Calculations on FePdAl2 (P4/mmm) with MACE-MPA-0 (machine-learned potential) yield an elastic constant C44 of 105.5 GPa, a Poisson's ratio (Voigt–Reuss–Hill average) of 0.281, a longitudinal sound velocity vl (polycrystalline) of 6.523 km/s, a transverse acoustic velocity vT in polycrystalline form of 3.600 km/s and a Debye temperature from elastic constants of 509.5 K.

With MACE-MPA-0 (machine-learned potential), we obtain for LiScSTe (P3m1) an elastic constant C44 of 11.90 GPa and a Poisson's ratio (Voigt–Reuss–Hill average) of 0.320.

Calculations on KNa₂Cu₃P₂ (R-3m) with PET-OMAD-S (machine-learned potential) yield an elastic constant C44 of 30.19 GPa, a Poisson's ratio (Voigt–Reuss–Hill average) of 0.232, a longitudinal sound velocity vl (polycrystalline) of 4.312 km/s, a transverse acoustic velocity vT in polycrystalline form of 2.547 km/s and a Debye temperature from elastic constants of 314.5 K.

Calculations on Mg₂Y (I4/mmm) with MACE-MPA-0 (machine-learned potential) yield an elastic constant C44 of 32.81 GPa, a Poisson's ratio (Voigt–Reuss–Hill average) of 0.288, a longitudinal sound velocity vl (polycrystalline) of 4.459 km/s, a transverse acoustic velocity vT in polycrystalline form of 2.433 km/s and a Debye temperature from elastic constants of 272.6 K.